an isolated pair of neutral In and Te atoms, lowest electronic state found, head-on collision, by centre-of-mass energy by scalar-relativistic ωB97M-V (remark: not checked against measurements) → distance of closest approach r$_0$ at E = 1000 eV 0.732 Å, distance of closest approach r$_0$ at E = 3000 eV 0.528 Å
an isolated pair of neutral Be and Cl atoms, lowest electronic state found, head-on collision, by centre-of-mass energy by scalar-relativistic PBE0 (remark: not checked against measurements) → distance of closest approach r$_0$ at E = 1 eV 1.308 Å, distance of closest approach r$_0$ at E = 3 eV 1.253 Å, distance of closest approach r$_0$ at E = 10 eV 1.127 Å, distance of closest approach r$_0$ at E = 30 eV 0.940 Å, distance of closest approach r$_0$ at E = 100 eV 0.658 Å, distance of closest approach r$_0$ at E = 300 eV 0.4411 Å
neutral K atom interacting with a neutral Sc atom in vacuum, lowest electronic state found, head-on collision, vs. center-of-mass energy by scalar-relativistic MP2 (remark: not checked against measurements) → distance of closest approach r$_0$ at E = 1000 eV 0.4768 Å, distance of closest approach r$_0$ at E = 3000 eV 0.3118 Å
an isolated pair of neutral Li and Ge atoms, lowest electronic state found, head-on collision, by centre-of-mass energy by scalar-relativistic CCSD(T) (remark: not checked against measurements) → distance of closest approach r$_0$ at E = 1 eV 1.652 Å, distance of closest approach r$_0$ at E = 3 eV 1.506 Å, distance of closest approach r$_0$ at E = 10 eV 1.201 Å, distance of closest approach r$_0$ at E = 30 eV 0.910 Å, distance of closest approach r$_0$ at E = 100 eV 0.654 Å, distance of closest approach r$_0$ at E = 300 eV 0.4502 Å
neutral H atom interacting with a neutral Hf atom in vacuum, lowest electronic state found, head-on collision, vs. center-of-mass energy by scalar-relativistic ωB97M-V (remark: not checked against measurements; lacks spin-orbit coupling, which matters here) → distance of closest approach r$_0$ at E = 1 eV 1.241 Å, distance of closest approach r$_0$ at E = 3 eV 1.153 Å, distance of closest approach r$_0$ at E = 10 eV 0.975 Å, distance of closest approach r$_0$ at E = 30 eV 0.764 Å, distance of closest approach r$_0$ at E = 100 eV 0.540 Å
isolated neutral La–La atom pair, lowest electronic state found, head-on collision, vs. center-of-mass energy by scalar-relativistic PBE0 (remark: not checked against measurements) → distance of closest approach r$_0$ at E = 1 eV 2.128 Å, distance of closest approach r$_0$ at E = 3 eV 2.048 Å, distance of closest approach r$_0$ at E = 10 eV 1.871 Å, distance of closest approach r$_0$ at E = 30 eV 1.635 Å, distance of closest approach r$_0$ at E = 100 eV 1.330 Å, distance of closest approach r$_0$ at E = 300 eV 1.023 Å
neutral K atom interacting with a neutral Br atom in vacuum, lowest electronic state found, head-on collision, vs. center-of-mass energy by scalar-relativistic MP2 (remark: not checked against measurements) → distance of closest approach r$_0$ at E = 1000 eV 0.537 Å
neutral Cl atom interacting with a neutral Au atom in vacuum, lowest electronic state found, head-on collision, vs. center-of-mass energy by scalar-relativistic MP2 (remark: not checked against measurements; less sure, as one determinant describes the pair poorly) → distance of closest approach r$_0$ at E = 1000 eV 0.609 Å
neutral He atom interacting with a neutral Li atom in vacuum, lowest electronic state found, head-on collision, vs. center-of-mass energy by scalar-relativistic Hartree-Fock (remark: not checked against measurements) → distance of closest approach r$_0$ at E = 1 eV 1.306 Å, distance of closest approach r$_0$ at E = 3 eV 1.033 Å, distance of closest approach r$_0$ at E = 10 eV 0.774 Å, distance of closest approach r$_0$ at E = 30 eV 0.545 Å, distance of closest approach r$_0$ at E = 100 eV 0.3053 Å, distance of closest approach r$_0$ at E = 300 eV 0.1513 Å
neutral Zr atom interacting with a neutral Lu atom in vacuum, lowest electronic state found, head-on collision, vs. center-of-mass energy by scalar-relativistic LDA (remark: not checked against measurements) → distance of closest approach r$_0$ at E = 1 eV 1.856 Å, distance of closest approach r$_0$ at E = 3 eV 1.773 Å, distance of closest approach r$_0$ at E = 10 eV 1.616 Å, distance of closest approach r$_0$ at E = 30 eV 1.412 Å, distance of closest approach r$_0$ at E = 100 eV 1.156 Å, distance of closest approach r$_0$ at E = 300 eV 0.927 Å
neutral He atom interacting with a neutral Na atom in vacuum, lowest electronic state found, head-on collision, vs. center-of-mass energy by scalar-relativistic Hartree-Fock (remark: not checked against measurements) → distance of closest approach r$_0$ at E = 1 eV 1.592 Å, distance of closest approach r$_0$ at E = 3 eV 1.296 Å, distance of closest approach r$_0$ at E = 10 eV 1.013 Å, distance of closest approach r$_0$ at E = 30 eV 0.761 Å, distance of closest approach r$_0$ at E = 100 eV 0.4548 Å, distance of closest approach r$_0$ at E = 300 eV 0.2724 Å
an isolated pair of neutral Ne and Ti atoms, lowest electronic state found, head-on collision, by centre-of-mass energy by scalar-relativistic r²SCAN (remark: not checked against measurements; r2SCAN's free Ti atom has a configuration that isn't the lowest in CCSD(T)) → distance of closest approach r$_0$ at E = 1 eV 1.891 Å, distance of closest approach r$_0$ at E = 3 eV 1.635 Å, distance of closest approach r$_0$ at E = 10 eV 1.361 Å, distance of closest approach r$_0$ at E = 30 eV 1.106 Å, distance of closest approach r$_0$ at E = 100 eV 0.810 Å
an isolated pair of neutral Rh and Lu atoms, lowest electronic state found, head-on collision, by centre-of-mass energy by scalar-relativistic PBE0 (remark: not checked against measurements) → distance of closest approach r$_0$ at E = 1000 eV 0.709 Å, distance of closest approach r$_0$ at E = 3000 eV 0.524 Å
an isolated pair of neutral H and Ga atoms, lowest electronic state found, head-on collision, by centre-of-mass energy by scalar-relativistic Hartree-Fock (remark: not checked against measurements) → distance of closest approach r$_0$ at E = 1000 eV 0.1628 Å, distance of closest approach r$_0$ at E = 3000 eV 0.0828 Å
neutral Si atom interacting with a neutral I atom in vacuum, lowest electronic state found, head-on collision, vs. center-of-mass energy by scalar-relativistic PBE0 (remark: not checked against measurements) → distance of closest approach r$_0$ at E = 1 eV 1.865 Å, distance of closest approach r$_0$ at E = 3 eV 1.788 Å, distance of closest approach r$_0$ at E = 10 eV 1.622 Å, distance of closest approach r$_0$ at E = 30 eV 1.391 Å, distance of closest approach r$_0$ at E = 100 eV 1.075 Å, distance of closest approach r$_0$ at E = 300 eV 0.807 Å
an isolated pair of neutral Ti and Ta atoms, lowest electronic state found, head-on collision, by centre-of-mass energy by scalar-relativistic MP2 (remark: not checked against measurements; lacks spin-orbit coupling, which matters here; less sure, as one determinant describes the pair poorly; far from CCSD(T), as second order isn't enough) → distance of closest approach r$_0$ at E = 1 eV 1.567 Å, distance of closest approach r$_0$ at E = 3 eV 1.527 Å